DFT results

Task: estimate the r2SCAN result for silver impurity at the CSL Σ7 (21$\bar{3}$0)[0001] symmetric tilt boundary in close-packed hexagonal ruthenium (substituting for Ru 0.8 Å from the boundary plane, one solute atom per 0.61 nm²) (remark: this method missed its lab check).
Answer: segregation energy ΔE$_{seg}$ from a bulk Ru substitutional site (negative if bound) -0.51 eV